Calculated properties

In2Pd [Fddd, orthorhombic] | vdW-DF-cx | DOS within ~0.4 eV of E_F 0.358 states/eV per atom
Ag2Co2Ru5Nb3 [Pm, monoclinic], neutral C interstitial (C_{i}), simulation box of 24 atoms | HSE06 | DOS within ~0.4 eV of E_F 0.433 states/eV per atom | spin polarization around the Fermi energy -3.17 % | net spin magnetic moment per cell 4.849 μB | largest on-site spin moment 1.907 μB
NbPd3Au5 [Imm2] | PBEsol | DOS within ~0.4 eV of E_F 0.657 states/eV per atom | formation energy referenced to the I4/mmm phases of NbPd8 and NbAu8 -60.40 meV per atom
Si3C [Cmcm, orthorhombic] | HSE06 | DOS within ~0.4 eV of E_F 0.048 states/eV per atom
TaHfSSe3 [P3m1, trigonal], neutral S-site vacancy (V_{S}), simulation box of 24 atoms | r²SCAN+D3(BJ) | DOS within ~0.4 eV of E_F 0.279 states/eV per atom
BiPt6Mg [P4/mmm, tetragonal] | r²SCAN+SOC | DOS within ~0.4 eV of E_F 0.497 states/eV per atom
Y2CaTe3 [P-3m1, trigonal] | LAK | DOS within ~0.4 eV of E_F 0.378 states/eV per atom
ordered In2.5Ga0.5S4 [I-4, tetragonal], neutral In-site vacancy (V_{In}) (6-fold site), simulation box of 28 atoms | PBEsol | DOS within ~0.4 eV of E_F 0.129 states/eV per atom
CuIr2Sc4Mg [R-3m, rhombohedral], neutral Sc-site vacancy (V_{Sc}) (next to 1 Cu, 4 Ir, 3 Mg and 6 Sc), simulation box of 32 atoms | EV93 | DOS within ~0.4 eV of E_F 0.687 states/eV per atom
4Hb-TaS2, Se incorporated on the S sublattice (Se_{S}) (site 1 of 2), 1/24 substitution | r²SCAN+D3(BJ) | DOS within ~0.4 eV of E_F 0.505 states/eV per atom
SnTa2HfSe8 [P2/m, monoclinic], neutral native Ta interstitial (Ta_{i}), simulation box of 36 atoms | r²SCAN+D3(BJ) | DOS within ~0.4 eV of E_F 0.277 states/eV per atom
Ag2Pd9Mo [P4/mmm, tetragonal], Cu incorporated on the Pd sublattice (Cu_{Pd}) (site 1 of 4), 1/18 substitution | HSE06 | DOS within ~0.4 eV of E_F 0.566 states/eV per atom
Mg7Au [Fm-3m], Mn substituting for Mg (next to 12 Mg), 1 in 56 | PBEsol (remark: doubtful) | DOS within ~0.4 eV of E_F 0.483 states/eV per atom | net spin magnetic moment per cell 1.825 μB
NiAs-type AlP [P63/mmc], O substituting for P, 1 in 24 | r²SCAN (remark: doubtful) | DOS within ~0.4 eV of E_F 0.106 states/eV per atom
Al3MoNb12 [Pmmm, orthorhombic], Hg incorporated on the Al sublattice (Hg_{Al}) (site 1 of 2), 1/6 substitution | OFR2 | DOS within ~0.4 eV of E_F 0.980 states/eV per atom
YSb4Te7 [P-3m1, trigonal], Nb incorporated on the Sb sublattice (Nb_{Sb}) (6-fold site), 1/12 substitution | rVV10 | DOS within ~0.4 eV of E_F 0.584 states/eV per atom